DFT results

Q: What does DD-RSH-CAM give for the Ce_{B} defect in h-BN?
A: The nearest-neighbor Ce-N distance (charge state +1) is 2.05 Å, the off-center displacement of Ce (charge state +1) is 1.06 Å, the nearest-neighbor Ce-N distance (charge state 0) is 2.18 Å, the off-center displacement of Ce (charge state 0) is 1.08 Å, the nearest-neighbor Ce-N distance (charge state -1) is 2.20 Å and the off-center displacement of Ce (charge state -1) is 1.13 Å.

Q: What does DD-RSH-CAM give for Ce on Si's site in β-Si3N4 [P63/m] (remark: this charge state isn't settled)?
A: The nearest-neighbor Ce-N distance (charge state +2) is 2.13 Å, the off-center displacement of Ce (charge state +2) is 2.08 Å, the nearest-neighbor Ce-N distance (charge state 0) is 2.09 Å, the off-center displacement of Ce (charge state 0) is 0.17 Å, the nearest-neighbor Ce-N distance (charge state -1) is 2.18 Å and the off-center displacement of Ce (charge state -1) is 0.16 Å.

Task: estimate the DD-RSH-CAM result for Ce on Al's site in wurtzite AlN [P63mc].
Answer: nearest-neighbor Ce-N distance (charge state +1) 2.14 Å, off-center displacement of Ce (charge state +1) 0.06 Å, nearest-neighbor Ce-N distance (charge state 0) 2.24 Å and off-center displacement of Ce (charge state 0) 0.01 Å